{"formula": "single Hf atom adsorbed at an A-type, square-microfaceted step of Ni(111)", "xc": "transition-state theory on RPBE", "remark": "the same calculation in r2SCAN+rVV10 missed its lab check on barriers", "downhill hop rate across the step edge, per path, 25 °C [s⁻¹]": 3.8e-05, "downhill hop rate across the step edge, per path, 100 °C [s⁻¹]": 0.073, "downhill hop rate across the step edge, per path, 250 °C [s⁻¹]": 400, "downhill hop rate across the step edge, per path, 400 °C [s⁻¹]": 48000}
{"formula": "hexagonal hafnium metal", "sg": "P63/mmc, #194", "case": "substitutional scandium", "xc": "PBEsol on r²SCAN geometries", "remark": "not checked against measurements", "Sc defect formation energy (reference: elemental bulk Sc) [eV]": -0.10}
{"formula": "a shorted capacitor of tetragonal (P4mm) PbZr0.5Ti0.5O3 (001) between TiN(001) electrodes", "case": "17 cation planes thick, ending in (Zr,Ti)O2, ordered alloy, rock-salt TiN strained to fit the film, abrupt single-domain model", "xc": "LDA on r²SCAN+rVV10 geometries", "remark": "not checked against measurements; the electrode is strained by up to 5.5%; carriers spilled into the film in r2SCAN+rVV10, so barriers and fields reflect a pinned band edge, not the interface", "out-of-plane E-field in the film (negative if depolarizing) [MV/cm]": -1.5}
{"formula": "reaction Ir(CH2CHCHCH2)(Cp)* + O* → Ir(cyclo[CCHCHCHCH])(CH2CHCHCH2)* + OH* on Ir(211) precovered with 7.7 O per nm²", "case": "slab area 1.82 × 10⁻¹⁴ cm² per cell", "xc": "optB88-vdW//rev-vdW-DF2", "remark": "the same calculation in rev-vdW-DF2 missed its lab check on clean surfaces' barriers", "transition-state energy relative to the separately adsorbed reactants [eV]": 0.99}
{"formula": "2H-MoS2 (space group P63/mmc) with As replacing 1.56% of the S atoms (5.8×10²⁰ cm⁻³)", "case": "bulk layered structure, periodically repeated neutral impurities, r2SCAN+rVV10 lattice of the pure host, spin-orbit coupling not included", "xc": "TASK on r²SCAN+rVV10 geometries", "remark": "not checked against measurements", "penetration of the Fermi level into the valence band of the impurity-free host with as many holes in a uniform negative background [eV]": 0.334}
{"formula": "amorphous In-Ga-Zn oxide (In:Ga:Zn = 3:2:1)", "case": "O atom (bonded to 1 In, 1 Ga and 1 Zn; 3.21 Å from the defect) at interstitial H (charge +1; as a hydroxyl; nearest metals Ga at 2.5 Å, In at 2.7 Å, Zn at 2.8 Å, Ga at 3.1 Å and In at 3.1 Å)", "xc": "r2SCAN", "remark": "not checked against measurements; a learned potential made the glass; includes a lasting rearrangement of the glass; without the cell's charged background, about 0.2 eV higher per unit of positive charge; with the core hole its sign may differ", "ΔEB(O 1s, initial state) with respect to the pristine-film O average [eV]": 0.52, "ΔEB(O 1s, initial state) with respect to the same site in the defect-free cell [eV]": 0.04}
{"formula": "reaction NH* → H* + N* on Al/Co-terminated CoAl(110) precovered with 14.3 Al per nm²", "case": "slab area 0.91 × 10⁻¹⁴ cm² per cell", "xc": "r²SCAN+rVV10//rev-vdW-DF2", "remark": "the same calculation in rev-vdW-DF2 missed its lab check on clean surfaces' barriers; the slab's lower magnetic state isn't used", "Ea from the adsorbed reactant [eV]": 1.80, "transition-state energy relative to that on the clean surface, both referenced to the gas phase [eV]": -0.45}
{"formula": "AlSb", "sg": "F-43m", "case": "recoiling Al atom, bonded to 4 Sb, 144-atom cell at 0 K, kicked about 3° off [100], 53° from pointing at a bonded neighbour, on a line that passes 2.0 Å from the Sb atom 4.7 Å ahead, one trajectory after a recoil of 14.3 eV", "xc": "r²SCAN molecular dynamics", "displacement of the primary knock-on atom from its lattice site at 36.54 fs [Å]": 3.13, "displacement of the primary knock-on atom from its lattice site at 53.52 fs [Å]": 4.21, "displacement of the primary knock-on atom from its lattice site at 83.16 fs [Å]": 4.47, "displacement of the primary knock-on atom from its lattice site at 119.83 fs [Å]": 4.27, "displacement of the primary knock-on atom from its lattice site at 183.13 fs [Å]": 3.93, "displacement of the primary knock-on atom from its lattice site at 270.79 fs [Å]": 4.37}